Calculations on BeZnSi2As4(110) surface [I-4] (outermost layer ZnSiAs2, subsurface BeSiAs2, from the bulk band edges) with HSE06 yield an electron affinity of 3.70 eV.

With HSE06, we obtain for a (010)-oriented surface of hafnium titanate (HfTiO4) [P2/c] (outermost layer 2 O, subsurface Hf, from the bulk band edges) an electron affinity of 4.26 eV.

Calculations on the (10-11) surface of Na2GeTeO6 [P-31c] (ending in O over Na, from the bulk band edges) with HSE06 yield an electron affinity of 3.16 eV.

Calculations on the (110) surface of NbO2 [I41/a] (ending in O over O and Nb, from the bulk band edges) with HSE06 yield an electron affinity of 3.69 eV.

Calculations on the (203) surface of K6Pb2O5 [P-1] (ending in Pb (out of PbO) over half a plane of K12Pb2O8, O (out of PbO) and PbO, from the bulk band edges) with r2SCAN yield an electron affinity of 0.86 eV.

With r2SCAN, we obtain for Sr6SnO8(100) surface [Fm-3m] (outermost layer Sr2SnO4, subsurface O, from the bulk band edges) an electron affinity of 1.62 eV.

With HSE06, we obtain for Ag3F8(010) surface [P2_1/c] (outermost layer F, subsurface Ag and F, from the bulk band edges) an electron affinity of 8.56 eV.

Calculations on the (010) surface of KH2PO4 [Fdd2] (ending in H over O and O, from the bulk band edges) with HSE06 yield an electron affinity of 0.35 eV.